DFT results

crystal; symmetry; functional; result
RbPuBr6; C2/m; r2SCAN+rVV10; "minimum plutonium–bromine bond distance d_min 2.68 Å; minimum rubidium–bromine bond distance d_min 3.70 Å"
orthorhombic BaCa2ZnO4; Cmcm, No. 63; r2SCAN; "minimum zinc–oxygen bond distance d_min 1.93 Å; minimum calcium–oxygen bond distance d_min 2.29 Å; minimum barium–oxygen bond distance d_min 2.74 Å"